PbSnTe2 (C2/m) / B1WC (remark: doubtful: it includes the strain energy of another functional's geometry) / energy relative to the C2/m order: -0.165 meV/atom